Crystal; Symmetry; System; Functional; Remark; Ionization potential [eV]
Ga5InSe5Te; -; neutral Se vacancy (site 1 of 5) in a sheet, 36-atom cell; SOGGA; doubtful; 5.2
ordered In0.6Al0.4Sb; I-4m2; (100) surface, 4.5 Å film; r2SCAN meta-GGA; -; 5.0
Al4AsPSb2; P3m1; (11-20) surface, 6.2 Å film; HSE06 hybrid DFT; -; 5.6
BiCa2CdSb; Cmc21; (100) surface, 9.3 Å film; HSE06 hybrid DFT; -; 4.1
NbOBr2; C2; sheet, 1 layer; mTASK; -; 5.9
PbSn2Te3; Immm; (100) surface, 9.0 Å film; r2SCAN meta-GGA; -; 4.6
CaYCuTe3; P21/m; (010) surface, 4.2 Å film; HSE12s; -; 5.5
Cs2PdS2; Cmc21; (100) surface, 7.4 Å film; HSE06 hybrid DFT; -; 2.9
OS2Y2; P21/c; (001) surface, 6.7 Å film; HSE03; -; 6.5
Rb5Cl4I; C2/m; (100) surface, 20.5 Å film; r2SCAN meta-GGA; -; 4.6
A-lanthana; -; (10-11) surface, 5.9 Å film; r2SCAN meta-GGA; -; 3.1
Br6Ca2Mn; -; neutral Mn-on-Ca antisite defect in a sheet, 27-atom cell; MS1; -; 6.7